First-principles data

We ran DD-RSH-CAM on Cl on O's site in α-Ga2O3 (space group R-3c) and found that its distance from the Cl atom to its nearest neighbour, Ga (charge +1) is 2.22 Å and its displacement of the Cl atom from the lattice site (charge +1) is 0.16 Å.